Calculated properties

4H-silicon carbide, cadmium-on-silicon substitution, 4H phase, h site of the Si sublattice, +1 charge state, spin moment 3 μB, excluding scattering by free carriers, isotropic average by HSE06 (partly with r2SCAN force constants) + T-matrix and Boltzmann transport (remark: the same calculation in r2SCAN missed its lab check on dopants that give free carriers; the defect's scattering is probably a little low; leaves out scattering by the defect's spin or reorientation; from a small supercell, whose images affect the defect strongly) -> defect concentration for a 10% reduction in lattice thermal conductivity at 300 K 1.3e+18 per cm³, defect concentration for a 50% reduction in lattice thermal conductivity at 300 K 3.8e+19 per cm³
zinc-blende GeSi (F-43m, no. 216), strontium-on-silicon substitution, ordered structure, neutral defect, Sr relaxed off-site, resembling an interstitial–vacancy pair by HSE06 (partly with r2SCAN force constants) + T-matrix and Boltzmann transport (remark: the same calculation in r2SCAN missed its lab check; rough, as its electronic state depends on the k-points; the real, disordered material conducts heat much less well; rough, as an atom is too loosely held to be harmonic) -> defect concentration for a 10% reduction in lattice thermal conductivity at 300 K 9e+17 per cm³, defect concentration for a 50% reduction in lattice thermal conductivity at 300 K 1.4e+19 per cm³
zinc-blende GaSb (F-43m), vacancy on Ga's site, charge -3, no free-carrier scattering by PBEsol (partly with r2SCAN force constants) + T-matrix and Boltzmann transport (remark: the same calculation in r2SCAN missed its lab check on dopants that give free carriers; the defect's scattering is probably a little low; from a small supercell, whose images affect the defect strongly; the host's gap nearly or wholly closes in this functional; a lower structure may have been missed; this charge state may not be the stable one) -> defect concentration for a 10% reduction in lattice thermal conductivity at 300 K 2.9e+18 per cm³, defect concentration for a 50% reduction in lattice thermal conductivity at 300 K 4.3e+19 per cm³
C (Fd-3m), interstitial Cu, charge -2, 1 unpaired electron, no free-carrier scattering by PBEsol (partly with r2SCAN force constants) + T-matrix and Boltzmann transport (remark: the same calculation in r2SCAN missed its lab check on dopants that give free carriers; leaves out scattering by the defect's spin or reorientation; from a small supercell, whose images affect the defect strongly) -> defect concentration for a 10% reduction in lattice thermal conductivity at 300 K 6.2e+17 per cm³, defect concentration for a 50% reduction in lattice thermal conductivity at 300 K 9.8e+18 per cm³
β-gallium oxide (C2/m, no. 12), iron in an interstitial position, q = +3, 5 unpaired e⁻, directional avg., excl. free-carrier scattering by r2SCAN + T-matrix and Boltzmann transport (remark: this method missed its lab check on dopants that give free carriers; the defect's scattering is probably a little low; leaves out scattering by the defect's spin or reorientation) -> defect concentration for a 10% reduction in lattice thermal conductivity at 300 K 1.4e+19 per cm³, defect concentration for a 50% reduction in lattice thermal conductivity at 300 K 2.3e+20 per cm³
rutile SnO2 (P42/mnm), interstitial Cu, charge +2, 1 unpaired electron, no free-carrier scattering, averaged over directions by r2SCAN + T-matrix and Boltzmann transport (remark: this method missed its lab check on dopants that give free carriers; the defect's scattering is probably a little low; leaves out scattering by the defect's spin or reorientation) -> defect concentration for a 10% reduction in lattice thermal conductivity at 300 K 1.5e+19 per cm³, defect concentration for a 50% reduction in lattice thermal conductivity at 300 K 2e+20 per cm³
zinc-blende boron arsenide, yttrium-on-boron substitution, q = +2, Y relaxed off-site, no electron–phonon scattering by HSE06 (partly with r2SCAN force constants) + T-matrix and Boltzmann transport (remark: the same calculation in r2SCAN missed its lab check on dopants that give free carriers; rough, as its electronic state depends on the k-points; the force constants are rough) -> defect concentration for a 10% reduction in lattice thermal conductivity at 300 K 2.4e+17 per cm³, defect concentration for a 50% reduction in lattice thermal conductivity at 300 K 2.5e+18 per cm³
MgO (Fm-3m), Re on Mg's site, charge +2, 3 unpaired electrons, no free-carrier scattering by HSE06 (partly with r2SCAN force constants) + T-matrix and Boltzmann transport (remark: the same calculation in r2SCAN missed its lab check on dopants that give free carriers; the defect's scattering is probably a little low; leaves out scattering by the defect's spin or reorientation) -> defect concentration for a 10% reduction in lattice thermal conductivity at 300 K 1.6e+19 per cm³, defect concentration for a 50% reduction in lattice thermal conductivity at 300 K 2.3e+20 per cm³
bixbyite In2O3 (Ia-3), B on O's site, charge +5, B relaxed off the site, like an interstitial beside a vacancy, no free-carrier scattering by HSE06 (partly with r2SCAN force constants) + T-matrix and Boltzmann transport (remark: the same calculation in r2SCAN missed its lab check on dopants that give free carriers; the defect's scattering is probably a little low) -> defect concentration for a 10% reduction in lattice thermal conductivity at 300 K 1.5e+19 per cm³, defect concentration for a 50% reduction in lattice thermal conductivity at 300 K 2.7e+20 per cm³
cubic indium arsenide (F-43m, no. 216), cobalt-on-indium substitution, charge state -1, 3 unpaired electrons, free-carrier scattering neglected by r2SCAN + T-matrix and Boltzmann transport (remark: this method missed its lab check on dopants that give free carriers; the defect's scattering is probably a little low; leaves out scattering by the defect's spin or reorientation; the host's gap nearly or wholly closes in this functional) -> defect concentration for a 10% reduction in lattice thermal conductivity at 300 K 3.3e+19 per cm³, defect concentration for a 50% reduction in lattice thermal conductivity at 300 K 5.2e+20 per cm³
ZnTe (F-43m), B on Zn's site, charge +1, no free-carrier scattering by PBEsol (partly with r2SCAN force constants) + T-matrix and Boltzmann transport (remark: the same calculation in r2SCAN missed its lab check on dopants that give free carriers; the defect's scattering is probably a little low) -> defect concentration for a 10% reduction in lattice thermal conductivity at 300 K 3.5e+19 per cm³, defect concentration for a 50% reduction in lattice thermal conductivity at 300 K 4.3e+20 per cm³
hexagonal gallium nitride, iron in an interstitial position, q = +2, 4 unpaired e⁻, directional avg., excl. free-carrier scattering by PBEsol (partly with r2SCAN force constants) + T-matrix and Boltzmann transport (remark: the same calculation in r2SCAN missed its lab check on dopants that give free carriers; the defect's scattering is probably a little low; leaves out scattering by the defect's spin or reorientation) -> defect concentration for a 10% reduction in lattice thermal conductivity at 300 K 3.9e+18 per cm³, defect concentration for a 50% reduction in lattice thermal conductivity at 300 K 5.5e+19 per cm³
zinc-blende aluminum phosphide, boron in an interstitial position, q = +1, without phonon-carrier scattering by HSE06 (partly with r2SCAN force constants) + T-matrix and Boltzmann transport (remark: the same calculation in r2SCAN missed its lab check on dopants that give free carriers; the defect's scattering is probably a little low; from a small supercell, whose images affect the defect strongly) -> defect concentration for a 10% reduction in lattice thermal conductivity at 300 K 4.3e+18 per cm³, defect concentration for a 50% reduction in lattice thermal conductivity at 300 K 7.5e+19 per cm³
sapphire (alumina), scandium-on-aluminum substitution, spin-1/2 defect with q = -1, phonon-electron scattering omitted, mean over crystal directions by r2SCAN + T-matrix and Boltzmann transport (remark: this method missed its lab check on dopants that give free carriers; the defect's scattering is probably a little low; leaves out scattering by the defect's spin or reorientation) -> defect concentration for a 10% reduction in lattice thermal conductivity at 300 K 5.5e+19 per cm³
m-hafnium oxide, manganese-on-hafnium substitution, q = -2, 5 unpaired e⁻, directional avg., excl. free-carrier scattering by PBEsol (partly with r2SCAN force constants) + T-matrix and Boltzmann transport (remark: the same calculation in r2SCAN missed its lab check on dopants that give free carriers; the defect's scattering is probably a little low; leaves out scattering by the defect's spin or reorientation; the host's anharmonic force constants fit less well than usual) -> defect concentration for a 10% reduction in lattice thermal conductivity at 300 K 6.4e+19 per cm³, defect concentration for a 50% reduction in lattice thermal conductivity at 300 K 9e+20 per cm³
zinc-blende aluminum arsenide, phosphorus in an interstitial position, q = -1, without phonon-carrier scattering by r2SCAN + T-matrix and Boltzmann transport (remark: this method missed its lab check on dopants that give free carriers; the defect's scattering is probably a little low) -> defect concentration for a 10% reduction in lattice thermal conductivity at 300 K 2.5e+18 per cm³, defect concentration for a 50% reduction in lattice thermal conductivity at 300 K 3.3e+19 per cm³
B4 zinc oxide, platinum-on-zinc substitution, neutral charge state, 2 unpaired e⁻, Pt relaxed off the lattice site, directional average by PBEsol (partly with r2SCAN force constants) + T-matrix and Boltzmann transport (remark: the same calculation in r2SCAN missed its lab check; leaves out scattering by the defect's spin or reorientation; sensitive to a small gap between the defect's levels) -> defect concentration for a 10% reduction in lattice thermal conductivity at 300 K 5.7e+18 per cm³, defect concentration for a 50% reduction in lattice thermal conductivity at 300 K 8.2e+19 per cm³